[r2SCANh] Ca5VO6 [C2/m], -2% uniaxial strain along [010] (remark: not the ground state): maximum spin magnetic moment on a single atom = 2.443 μ_B, strain-induced change in total energy = 3.423 meV atom⁻¹, uniaxial stress (tension positive) = -4.247 GPa
[HSE06] HfV2PtS8 [C2/m]: maximum spin magnetic moment on a single atom = 1.063 μ_B
[r2SCAN+rVV10] Ca2CoO3 [Immm]: maximum spin magnetic moment on a single atom = 0.922 μ_B
[PBEsol+SOC] AuO2F6 [P-1], at 1 GPa: maximum spin magnetic moment on a single atom = 0.430 μ_B, maximum on-site orbital magnetic moment (absolute value) = 0.002 μ_B
[DD-RSH-CAM] Mg3NiO4 [Pm-3m]: maximum spin magnetic moment on a single atom = 1.818 μ_B
[SCAN0] Ba2CuNiO4 [C2/m]: maximum spin magnetic moment on a single atom = 0.685 μ_B
[TPSSh] NiV2O6 (nickel(II) metavanadate) [C2/m]: maximum spin magnetic moment on a single atom = 1.610 μ_B
[r2SCAN+rVV10] CuGeF6 [P-1], -1.5% biaxial strain in the (001) plane: maximum spin magnetic moment on a single atom = 0.822 μ_B
[PBEsol+SOC] M'-type gadolinium orthotantalate, -1% biaxial strain in the (001) plane: maximum spin magnetic moment on a single atom = 6.741 μ_B, maximum on-site orbital magnetic moment (absolute value) = 0.014 μ_B
[HSE06] MoTeS4 [P2/m], +1% biaxial strain in the (100) plane: maximum spin magnetic moment on a single atom = 1.893 μ_B
[LDA] AgScMnCl6 [P312]: maximum spin magnetic moment on a single atom = 4.274 μ_B
[PBEsol] CoSr2I6 [C2/m]: maximum spin magnetic moment on a single atom = 2.272 μ_B